near-interface In vacancy with 2 incorporated H atoms in an amorphous Al2O3/bixbyite In2O3(001) stack, site in bixbyite In2O3, depth 3.7 Å, origin at interface 1 | HSE06 (remark: one site in one model; this method missed its lab check) | isotropic 17O hyperfine parameter at the most spin-polarized atom in charge state +1 -24.2 MHz
interstitial O near the interface of amorphous HfO2 on amorphous Al2O3, 1.7 Å into the amorphous Al2O3 from interface 1, bonded to 2 Al + 1 Hf at charge +2, bonded to 3 Al at charge -2 | HSE06 (remark: one site in one model; the defect moves or rebonds away from this site; its depth differs with its charge; this method missed its lab check) | isotropic 17O hyperfine parameter at the most spin-polarized atom in charge state +1 -51.9 MHz
near-interfacial O_i defect in an a-HfO2/a-In2O3 stack, 0.0 Å into amorphous HfO2 from interface 1, bonded to 1 Hf + 2 O at charge +2 and to 2 Hf + 1 In at charge -2 | HSE06 (remark: one site in one model; this method missed its lab check) | isotropic 17O hyperfine parameter at the most spin-polarized atom in charge state -1 -51.1 MHz
O interstitial defect in the vicinity of the monoclinic HfO2(001)/a-SiO2 interface, 5.1 Å into the monoclinic HfO2 from interface 2, bonded to 3 Hf + 1 O at charge +2, bonded to 3 Hf at charge -2 | HSE06 (remark: one site in one model; the defect moves or rebonds away from this site; this method missed its lab check) | isotropic 17O hyperfine parameter at the most spin-polarized atom in charge state -1 -63.3 MHz
interstitial O near the interface of amorphous ZrO2 on amorphous Al2O3, 4.9 Å into the amorphous Al2O3 from interface 1, bonded to 2 Al + 1 O at charge +2, bonded to 4 Al at charge -2 | HSE06 (remark: one site in one model; this method missed its lab check) | isotropic 17O hyperfine parameter at the most spin-polarized atom in charge state +1 -50.8 MHz
near-interfacial O_i defect in an a-Al2O3/a-InGa3Zn2O8 stack, located 4.4 Å inside the amorphous InGa3Zn2O8 layer from interface 1, coordinated by 1 In + 2 O at charge +2 and by 1 Ga + 1 In + 1 Zn at charge -2 | HSE06 (remark: one site in one model; the defect moves or rebonds away from this site; its depth differs with its charge; this method missed its lab check) | isotropic 17O hyperfine parameter at the most spin-polarized atom in charge state -1 -46.9 MHz
near-interfacial O_i defect in an a-Al2O3/a-In3GaZn2O8 stack, located 2.6 Å inside the amorphous In3GaZn2O8 layer from interface 2, coordinated by 1 O + 1 Zn at charge +1 and by 1 Ga + 1 In + 1 Zn at charge -2 | HSE06 (remark: one site in one model; this method missed its lab check) | isotropic 17O hyperfine parameter at the most spin-polarized atom in charge state +1 -56.3 MHz
Zn-on-Hf substitutional defect near the amorphous HfO2/amorphous InGaZnO4 heterointerface, 2.6 Å deep in the a-HfO2 layer measured from interface 2, bonded to 6 O | HSE06 (remark: one site in one model; this method missed its lab check) | isotropic 17O hyperfine parameter at the most spin-polarized atom in charge state -1 -44.2 MHz